DFT results

Calculations on a 2D form of HfS₂ with hybrid DFT (HSE06) yield an electron affinity of 4.86 eV.